We ran r2SCAN meta-GGA on Be on Ba's site in rhombohedral BaTiO3 (R3m) and found that its shortest Be–O separation, defect charge +2 is 1.55 Å, its off-centre displacement of the Be atom at charge +2 is 1.44 Å, its shortest Be–O separation, defect charge 0 is 1.58 Å and its off-centre displacement of the Be atom at charge 0 is 1.53 Å.